Simulation summary

At the PBEsol level, tetragonal Au1 K1 Se2 in P4/mbm ((100) plane strained biaxially by -3%, remaining dimensions unchanged) (remark: doubtful) shows a static ε_r of 11.
According to r2SCAN+D4, hexagonal Ag1 F2 Li1 in P63/mmc has a static ε_r of 11.
According to PBEsol, InGaSe2 in Cc (remark: doubtful) has a static ε_r of 28.
According to r2SCAN+D3(BJ), orthorhombic K2 P2 Si1 in Ibam has a static ε_r of 9.
At the PBEsol level, MgAg2GeS4 in I-4 (remark: doubtful) shows a static ε_r of 9.
According to r²SCAN, tetragonal ordered Ga0.2Al0.8P in I-4 has a static ε_r of 10.
According to PBEsol, orthorhombic Ge1 K4 P4 Si1 in I222 has a static ε_r of 11.
At the PBEsol level, Sc3In3Al2N8 in P2/m (-3% uniaxial strain along [010]) shows a static ε_r of 83.
At the PBEsol level, Ca4Si2Se7S in Pm shows a static ε_r of 13.
According to r²SCAN, monoclinic Br4 I2 Na1 Rb2 Rh1 in C2/m has a static ε_r of 7.
According to PBEsol, monoclinic Ba4 In1 Sb4 Tl3 in Cm (remark: doubtful) has a static ε_r of 19.
According to PBEsol, orthorhombic Al3 As2 Ga1 P2 in Amm2 (uniaxial strain ε = -0.8% along [100]) has a static ε_r of 12.